First-principles data

Task: estimate the HSE06 ΔSCF on r²SCAN geometries result for a Ga atom (neighbours O at 1.81, 1.87 and 1.88 Å; H at 1.62 Å; nearest metal Ga at 3.09 Å; 1.62 Å from the defect) at an O vacancy holding two H (charge +2; as one H on metal and a hydroxyl; the missing O was bonded to 1 In and 2 Ga; nearest metals Ga at 1.8 Å, Ga at 1.9 Å, In at 2.5 Å, Ga at 3.2 Å and Ga at 3.6 Å) in amorphous indium-gallium oxide (1:5 In:Ga) (remark: not checked against measurements; a learned potential made the glass; without the cell's charged background, about 0.2 eV higher per unit of positive charge).
Answer: ΔBE(Ga 2p) relative to the Ga mean in the defect-free film 0.58 eV

Task: estimate the LAK ΔSCF on r²SCAN geometries result for a Ga atom (with a share of the trapped electrons; neighbours O at 1.85, 1.87 and 1.90 Å; nearest metal Ga at 2.44 Å; 3.36 Å from the defect) at interstitial H (charge -1; as a hydroxyl; nearest metals Ga at 2.4 Å, Ga at 2.6 Å, Ga at 3.0 Å, Ga at 3.4 Å and Ga at 3.4 Å) in am-Ga<sub>2</sub>O<sub>3</sub> (remark: not checked against measurements; a learned potential made the glass; metals trap two of the electrons; includes a lasting rearrangement of the glass; without the cell's charged background, about 0.2 eV higher per unit of positive charge).
Answer: ΔBE(Ga 2p) relative to the Ga mean in the defect-free film -1.24 eV

Q: What does r²SCAN ΔSCF on HSE06 geometries give for a Ga atom (bonded to 1 O at 1.84 Å, 2 N at 2.00 to 2.03 Å and 1 Ga at 2.61 Å; 1.8 Å from the defect's centre; 0.8 Å into the GaN from the interface) at an N vacancy (charge -1; 0.6 Å into the GaN from the interface) in a stack of SiO2 on GaN(1-100) (remark: atoms' shifts narrowly missed their lab check; one small model of the interface)?
A: The ΔE<sub>B</sub>(Ga 2p) relative to the same atom in the defect-free system is -1.14 eV.

Q: What does LAK ΔSCF on r²SCAN geometries give for a Ga atom (with a share of the trapped electrons; neighbours O at 1.90, 1.93 and 1.96 Å; nearest metal Ga at 2.42 Å; 1.24 Å from the defect) at an O vacancy (charge 0; the missing O was bonded to 3 Ga; nearest metals Ga at 1.2 Å, Ga at 1.7 Å, Ga at 3.0 Å, Zn at 3.1 Å and Ga at 3.5 Å) in amorphous In-Ga-Zn-O (In:Ga:Zn = 1:4:1) (remark: not checked against measurements; a learned potential made the glass)?
A: The ΔBE(Ga 2p) relative to the Ga mean in the defect-free film is -0.36 eV.

Task: estimate the r²SCAN ΔSCF result for a vacancy of Sb in zinc-blende GaSb (F-43m) (charge -1, atom: Ga with 4 Sb at 2.64 to 2.67 Å, 5.2 Å from the defect) (remark: such values missed their lab check, which had only other elements; metastable, as the same atoms form a lower defect; one k-point can split like atoms by about 0.3 eV).
Answer: Ga 2p core-level shift relative to the perfect crystal -0.30 eV, initial-state term of ΔE<sub>B</sub>(Ga 2p) (defective minus perfect crystal) -0.28 eV and screening contribution to the Ga 2p binding-energy shift with respect to the pristine crystal -0.02 eV

Q: What does HSE06 ΔSCF give for a Ga atom (bonded to 3 O at 1.89 to 1.92 Å and 1 In at 2.71 Å; 1.8 Å from the defect's centre; 1.2 Å into the amorphous In3GaZn2O8 from the interface) at an O vacancy (charge 0; 1.1 Å into the amorphous In3GaZn2O8 from the interface) in a stack of amorphous Al2O3 on amorphous In3GaZn2O8 (remark: atoms' shifts narrowly missed their lab check; one small model of the interface; includes a wider rearrangement of the stack; atoms move off their sites)?
A: The ΔE<sub>B</sub>(Ga 2p) relative to the same atom in the defect-free system is -0.64 eV.

Task: estimate the PBEsol ΔSCF on r²SCAN geometries result for a nearest-neighbor V<sub>P</sub>–Mg<sub>Ga</sub> pair in GaP (gallium monophosphide) (charge -2, atom: Ga with 3 P at 2.43 to 2.52 Å and 1 Mg at 2.87 Å, 2.0 Å from the defect) (remark: such values missed their lab check, which had only other elements; one k-point can split like atoms by about 0.3 eV).
Answer: Ga 2p core-level shift relative to the perfect crystal -1.31 eV

Q: What does HSE06 ΔSCF on r²SCAN geometries give for a nearest-neighbor Zn<sub>Ga</sub>–As<sub>N</sub> pair in GaN (gallium mononitride) (charge -1, atom: Ga with 3 N at 1.94 to 1.95 Å and 1 As at 2.24 Å, 2.2 Å from the defect) (remark: such values missed their lab check, which had only other elements)?
A: The Ga 2p core-level shift relative to the perfect crystal is -0.60 eV.

Q: What does HSE06 ΔSCF on r²SCAN geometries give for the nearest metal to an H on metal at interstitial H (charge -1) in amorphous In-Ga-Zn-O (In:Ga:Zn = 2:1:3) (remark: not checked against measurements; a learned potential made the glass; without the cell's charged background, about 0.2 eV higher per unit of positive charge; some sites include a lasting rearrangement of the glass; most sites probably have a lower form)?
A: The mean Ga 2p core-level binding-energy shift over 5 Ga sites (relative to the Ga mean in the defect-free film) is -0.21 eV, the lowest shift in Ga 2p core-electron binding energy (ΔCEBE) among 5 gallium sites, measured from the gallium mean in the defect-free film is -0.45 eV, the maximum ΔE<sub>B</sub>(Ga 2p) over 5 Ga-occupied sites, referenced to the mean for Ga in the defect-free film is 0.29 eV, the mean In 3d core-level binding-energy shift over 6 In sites (relative to the In mean in the defect-free film) is -0.16 eV, the lowest shift in In 3d core-electron binding energy (ΔCEBE) among 6 indium sites, measured from the indium mean in the defect-free film is -0.35 eV and the maximum ΔE<sub>B</sub>(In 3d) over 6 In-occupied sites, referenced to the mean for In in the defect-free film is 0.01 eV.

Task: estimate the r²SCAN ΔSCF result for a Ga atom (with a share of the trapped electrons; neighbours O at 1.86, 1.87 and 1.91 Å; nearest metal Ga at 2.40 Å; 2.39 Å from the defect) at interstitial H (charge -1; as a hydroxyl; nearest metals Ga at 2.3 Å, Ga at 2.4 Å, Ga at 2.4 Å, Zn at 2.7 Å and Ga at 3.1 Å) in amorphous gallium-zinc oxide (5:1 Ga:Zn) (remark: not checked against measurements; a learned potential made the glass; metals trap two of the electrons; includes a lasting rearrangement of the glass; without the cell's charged background, about 0.2 eV higher per unit of positive charge).
Answer: ΔBE(Ga 2p) relative to the Ga mean in the defect-free film -0.87 eV

Task: estimate the HSE06 ΔSCF on r²SCAN geometries result for a Ga atom (with a share of the trapped electrons; neighbours O at 1.88, 1.90 and 1.99 Å; nearest metal Zn at 2.34 Å; 4.6 Å from the defect) at interstitial H (charge -1; as a hydroxyl; nearest metals Zn at 2.5 Å, Zn at 2.6 Å, Zn at 3.0 Å, Ga at 3.0 Å and Zn at 3.2 Å) in amorphous gallium-zinc oxide (1:1 Ga:Zn) (remark: not checked against measurements; a learned potential made the glass; metals trap two of the electrons; without the cell's charged background, about 0.2 eV higher per unit of positive charge).
Answer: ΔBE(Ga 2p) relative to the Ga mean in the defect-free film -0.73 eV

Task: estimate the HSE06 ΔSCF on r²SCAN geometries result for a Ga atom (neighbours O at 1.82, 1.83 and 1.84 Å; H at 1.64 Å; nearest metal In at 2.97 Å; 1.64 Å from the defect) at an O vacancy holding one H (charge -1; as H on metal; the missing O was bonded to 1 In and 3 Ga; nearest metals In at 1.5 Å, Ga at 1.7 Å, Ga at 2.1 Å, Ga at 2.7 Å and Ga at 3.0 Å) in amorphous indium-gallium oxide (1:1 In:Ga) (remark: not checked against measurements; a learned potential made the glass; metals trap two of the electrons, and in HSE06 such forms are almost never as stable as charge +1; includes a lasting rearrangement of the glass; without the cell's charged background, about 0.2 eV higher per unit of positive charge).
Answer: ΔBE(Ga 2p) relative to the Ga mean in the defect-free film -0.17 eV

Task: estimate the LAK ΔSCF on r²SCAN geometries result for a Ga atom (with a share of the trapped electrons; neighbours O at 1.87, 1.87 and 1.89 Å; nearest metal Ga at 2.64 Å; 1.59 Å from the defect) at an O vacancy (charge 0; the missing O was bonded to 1 In and 2 Ga; nearest metals Ga at 1.6 Å, Ga at 1.6 Å, In at 2.3 Å, Ga at 3.5 Å and Ga at 3.8 Å) in amorphous In-Ga-Zn-O (In:Ga:Zn = 2:3:1) (remark: not checked against measurements; a learned potential made the glass).
Answer: ΔBE(Ga 2p) relative to the Ga mean in the defect-free film -0.39 eV

Q: What does r²SCAN ΔSCF give for a metal with a share of the trapped electrons at an O vacancy (charge 0) in amorphous gallium-zinc oxide (2:1 Ga:Zn) (remark: not checked against measurements; a learned potential made the glass; some sites include a lasting rearrangement of the glass)?
A: The mean Ga 2p core-level binding-energy shift over 52 Ga sites (relative to the Ga mean in the defect-free film) is -0.43 eV, the lowest shift in Ga 2p core-electron binding energy (ΔCEBE) among 52 gallium sites, measured from the gallium mean in the defect-free film is -1.35 eV, the maximum ΔE<sub>B</sub>(Ga 2p) over 52 Ga-occupied sites, referenced to the mean for Ga in the defect-free film is 0.09 eV, the Ga 2p binding energy shift scatter (1σ, 52 sites where the selected atom is Ga) is 0.29 eV, the site-averaged Ga 2p CLS in 3-fold oxygen coordination (46 sites, site BE minus mean Ga BE in the defect-free film) is -0.40 eV and the site-averaged Ga 2p CLS in 4-fold oxygen coordination (6 sites, site BE minus mean Ga BE in the defect-free film) is -0.60 eV.

Q: What does LAK ΔSCF on r²SCAN geometries give for a Ga atom (with a share of the trapped electrons; neighbours O at 1.87, 1.91 and 1.92 Å; nearest metal Zn at 2.49 Å; 1.89 Å from the defect) at an O vacancy holding one H (charge -1; as H on metal; the missing O was bonded to 1 Ga and 2 Zn; nearest metals Zn at 1.2 Å, Zn at 1.8 Å, Ga at 1.9 Å, Zn at 3.3 Å and Ga at 3.8 Å) in low-density amorphous structure of InGaZnO<sub>4</sub> at 5.53 grams per cubic centimetre (remark: not checked against measurements; a learned potential made the glass; it may ionize in a larger cell; metals trap two of the electrons, and in HSE06 such forms are almost never as stable as charge +1; without the cell's charged background, about 0.2 eV higher per unit of positive charge)?
A: The ΔBE(Ga 2p) relative to the Ga mean in the defect-free film is -1.25 eV.

Q: What does r²SCAN ΔSCF on HSE06 geometries give for a Ga atom (bonded to 3 O at 1.83 to 1.94 Å and 1 In at 2.64 Å; 2.3 Å from the defect's centre; 6.8 Å into the amorphous InGaZnO4 from the other interface) at an O vacancy with added 2 H (charge +2; 5.1 Å into the amorphous InGaZnO4 from the interface) in a stack of amorphous HfO<sub>2</sub> film on amorphous InGaZnO<sub>4</sub> (remark: atoms' shifts narrowly missed their lab check; one small model of the interface; includes a wider rearrangement of the stack; the passivant doesn't stay bonded at the defect)?
A: The ΔE<sub>B</sub>(Ga 2p) relative to the same atom in the defect-free system is 0.24 eV.